Simulation summary

Within r2SCAN+D3(BJ), a tellurium substitutional on selenium (site 1 of 3) in S3Se3Sn2Ta (P3m1, no. 156) (1 in 12) is found to have a substitution energy of 0.9 eV.

Within mBEEF, Ba3Cl2Dy2O5 (Fmmm, no. 69) is found to have a density of states within about 0.4 eV of the Fermi level of 0.161 states/eV per atom, a spin polarisation near the Fermi level of -100 % and a largest spin moment on one atom of 4.635 μB.

Within optB88-vdW, the (0001) surface of Co2Sn3 (P63/mmc) (12.6 Å film) is found to have a density of states within about 0.2 eV of the Fermi level of 0.708 states/eV per atom.

Within PBEsol0, As3In6P2Sb (P1, no. 1) (remark: doubtful) is found to have a computed widest gap near the Fermi level of 0.808 eV and a computed gap between filled and empty levels of 0.808 eV.

An antimony substitutional on selenium (site 4 of 7) in ordered Ga0.625Al0.375Te0.125Se0.875 (P3m1, no. 156) (3.57% Sb) was studied in DD-RSH-CAM (remark: doubtful), where its net spin moment of the cell equals 1 μB.

A cadmium substitutional on aluminum (4-fold site) in Al2Ca2O5 (Ima2, no. 46) (1 in 8) was studied in DFT-r2SCAN (remark: doubtful: the moment doesn't fit the electron count, so bands are partly filled on this k-mesh), where its net spin moment of the cell equals 0.778 μB and its largest spin moment on one atom equals 0.143 μB.

Within DFT-PBEsol, a neutral C interstitial in Sc2ZrGa9 (P4/mmm) (48-atom cell) is found to have a density of states within about 0.4 eV of the Fermi level of 0.351 states/eV per atom.

Within PET-OMAD-S (machine-learned potential), Hg3Mg2SbTe6Zn2 (P1, no. 1) (middle pair) (remark: doubtful: the cells may differ in a second way, such as a distortion that only some of them made, so their differences needn't come from the stated change) is found to have an interaction energy of the pair (negative for attraction) of 0.401 eV.

Au2Ge2LaY (Imm2, no. 44) was studied in r2SCAN+SOC (remark: doubtful: it includes the strain energy of another functional's geometry), where its formation energy equals -0.9 eV/atom.

A neutral nitrogen vacancy in AsN2U2 (P-3m1, no. 164) (30-atom cell) was studied in HISS, where its net spin moment of the cell equals 21 μB and its largest spin moment on one atom equals 1.648 μB.

Within DFT-r2SCAN, a neutral vanadium vacancy in MnSi2VY (I-4m2, no. 119) (25-atom cell) (remark: doubtful) is found to have a mean outward shift of the defect site's first shell of neighbours of -0.004 Å and a largest shift of a host atom of 0.111 Å.

The (101) surface plane of Hf4InSn (P4/mcc, no. 124) (4.3 Å film) was studied in HSEsol, where its computed band gap equals 0.0 eV.

A (100)-cut slab of Ni5Rh4 (about 8 Å thick ({110} on the underlying cubic axes)) was studied in DFT-HSE06, where its computed band gap equals 0.0 eV.

Within AM05, Ba3MnO9Ti2 (P-3m1, no. 164) is found to have a largest spin moment on one atom of 2.617 μB.

Within PET-OMAD-S (machine-learned potential), PdSrTe (I41md, no. 109) is found to have an elastic constant C44 of 17.81 GPa, a Poisson's ratio (Hill average) of 0.333, a longitudinal speed of sound in a polycrystal of 3.660 km/s, a transverse speed of sound in a polycrystal of 1.833 km/s and an elastic Debye temperature of 205.4 K.

The (111) surface plane of Ga2Mg6N (Fm-3m, no. 225) (5.0 Å film) was studied in rev-vdW-DF2 (remark: doubtful: it includes the strain energy of another functional's geometry), where its surface energy equals 0.7 J/m2.